Calculated properties

Formula  Space group  Method  net magnetic moment μ [μB per atom]
SiOI2  P21, #4  PBE  0.00
BiMg4KP2  R-3m, #166  r²SCAN+rVV10  0.00
WCrMnO6  C2, #5  r²SCAN+U  0.00
V3F8  R-3, #148  r²SCAN+U  0.64
Pd2Na3RbC4  P21/m, #11  r²SCAN+rVV10  0.00
BP  P63/mmc  r²SCAN  0.00
AlRh4Mn2Si  I41/amd, #141  r²SCAN  1.14
LiMn2Ga2As4  C2  r²SCAN  1.00
MgI2  Pa-3  r²SCAN+rVV10  0.00
Rb5BiO5  P1  r²SCAN  0.00
MoOBr3  P42nm, #102  r²SCAN+rVV10  0.00
BaLaFeTiO6  F-43m  r²SCAN+U  0.00